First-principles data

DD-r²SCANH predicts that orthorhombic K2TlPO4 (space group Imm2) has a theoretical band gap of 6.67 eV.
PBEsol gives hexagonal KIF2 (space group P63/mmc) (remark: without LO-TO splitting) a maximum zone-center phonon frequency (no LO-TO splitting) of 468 1/cm.
rMS-RPBEl gives tetragonal PdNi2Tl (space group P4/mmm) a volume per atom of 14.4 Å^3/atom.
PET-OMAD-S+D3(BJ) (machine-learned potential) predicts that cubic NaMgBi (space group F-43m) has an E_f of -0.33 eV/atom.
PBEsol+DMFT gives tetragonal Mn2P (space group I4/mcm) a largest long-lived d-shell local moment in the paramagnetic state of 0.759 Bohr magnetons, a largest instantaneous d-electron local moment of 2.082 Bohr magnetons and a m*/m_band of 1.882.
HSE06 gives trigonal SbGa3P4 (space group P3m1) a theoretical band gap of 0.00 eV.
HSE06+BSE gives BS (space group P-3m1) a binding energy Eb of the lowest-energy direct exciton of 0.402 eV, a lowest bright exciton energy of 3.917 eV and a refractive index at 589 nm including excitonic effects of 2.608.
r2SCAN gives tetragonal Rb2ZnGeSe4 (space group I-42m) a theoretical smallest valence-to-conduction band gap at the same k-point of 2.424 eV.
PET-OMat-S (machine-learned potential) predicts that tetragonal CuHf2As3 (space group P-4m2) (with the lattice vectors of CuHf2Sb3) (remark: without LO-TO splitting) has a maximum zone-center phonon frequency (no LO-TO splitting) of 136 1/cm.
MACE-MPA-0 (machine-learned potential) gives monoclinic Cr6AlGa2C3 (space group C2/m) an E_f of -0.18 eV/atom.
PBEsol gives orthorhombic Ru2IrCuAl2 (space group F222) (remark: without LO-TO splitting) a maximum zone-center phonon frequency (no LO-TO splitting) of 394 1/cm.
PBEsol gives CaYAg2Ge2 (space group P-3m1) a volume per atom of 21.0 Å^3/atom.
PBEsol gives tetragonal AgIn (space group P4/nmm) an E_f of 0.02 eV/atom.
PET-MAD-S 1.6 (machine-learned potential) predicts that TiOs2Pb (space group Fm-3m) has an E_f of 0.13 eV/atom.
HISS+SOC gives trigonal YAu2As2 (space group P-3m1) a theoretical band gap of 0.00 eV.
HSE06 predicts that TaZn2Al (space group P4/mmm) has a N(E) within ~0.2 eV of EF of 0.176 states/eV per atom, a VRH shear modulus G of 93.08 GPa, a Hill Young's modulus EH of 227.8 GPa, a single-crystal elastic constant C11 of 256.1 GPa, a single-crystal elastic constant C12 of 80.75 GPa and a single-crystal elastic constant C13 of 80.78 GPa.
AM05 predicts that Mg2AgGaTe4 (space group I-42m) has an E_f of -0.48 eV/atom.
r2SCAN predicts that tetragonal Hf3VCN3 (space group I4mm) (remark: not the ground state) has a density of 11.65 g cm⁻³, a mean distance to the closest neighbouring atom of 2.220 Å, a lattice parameter along the a axis of 4.513 Å, a cell parameter along the c axis of 8.960 Å and an average distance from the V site to its 6 nearest neighbors of 2.256 Å.
r2SCAN predicts that orthorhombic Li3Lu2ScPt3Sn3 (space group Imm2) has a min. optical phonon freq. at Γ (imag. as negative) of 64.49 1/cm.
r²SCAN+D3(BJ) predicts that triclinic CuC2NH2Br (space group P-1) ((010) biaxial strain, ε = +1.2%) (remark: without LO-TO splitting) has a maximum zone-center phonon frequency (no LO-TO splitting) of 3191 1/cm.
HSE06 predicts that monoclinic ordered NaAlS0.5Se1.5 (space group C2) (with the lattice vectors of Ag2Al2SSe3) has a theoretical smallest valence-to-conduction band gap at the same k-point of 4.435 eV.
PET-OMat-S+D3(BJ) (machine-learned potential) predicts that rhombohedral Ga2Al2BAs5 (space group R3m) ((10-10) biaxial strain, ε = +1%) has a strain-induced change in total energy of 2.030 meV per atom and a half-trace of the in-plane stress tensor (compression negative) of 1.542 GPa.
RS-DDH gives tetragonal Cd3S2Se (space group P-4m2) a theoretical band gap of 1.96 eV.
r²SCAN+D3(BJ) predicts that triclinic ordered MoOBr0.5Cl3.5 (space group P1) has an E_f of -1.28 eV/atom.
HSE06 predicts that orthorhombic BaTiMnAs2O (space group Pmmm) (remark: doubtful) has an E_f of -1.45 eV/atom.
EAM (force field) predicts that NiAu4Cu (space group P4/mmm) has a min. optical phonon freq. at Γ (imag. as negative) of 50.44 1/cm.
rVV10 predicts that VTe2 (space group P-3m1) has an E_f of -0.24 eV/atom.
PBEsol predicts that gamma-TiCu (space group P4/nmm) has a N(E) within ~0.2 eV of EF of 0.603 states/eV per atom and a Fermi-surface average of vF of 3.935 10⁵ m/s.
HSE06 predicts that CdZn3Se2STe (space group Cm) has a volume per atom of 25.1 Å^3/atom.
PET-MAD-S 1.6 (machine-learned potential) gives rhombohedral ordered In0.25Ga0.5Al0.25Sb (space group R3m) a min. optical phonon freq. at Γ (imag. as negative) of 34.32 1/cm, a Tr(κL)/3 at room temperature of 15.02 W m-1 K-1, a κ_lat ⊥ c at room temperature of 17.14 W m-1 K-1 and a directionally averaged lattice thermal conductivity at room temperature without isotope scattering of 15.20 W m-1 K-1.
HSE06 predicts that monoclinic ordered PbMnS1.5Te0.5 (space group Pm) (remark: not the ground state) has a theoretical band gap of 1.86 eV.
HSEsol predicts that V8Rh (space group I4/mmm) (+2.4% uniaxial strain along [001], other dimensions held) has a theoretical band gap of 0.00 eV.